cubic diamond (carbon), substitutional boron impurity adjacent to a substitutional silicon impurity, charge 0, spin 1/2, about C3v symmetry, nucleus: C with 4 C at 1.53 to 1.55 Å, 2.31 Å from the atom with the most spin, mean of 3 alike | DD-PBE0 on HSE06 geometries | ¹³C isotropic hyperfine parameter a_iso: 23.3 MHz | b(¹³C) (where A∥ = a + 2b): 5.89 MHz | spin density integrated over the atom's Voronoi cell: 0.043 electrons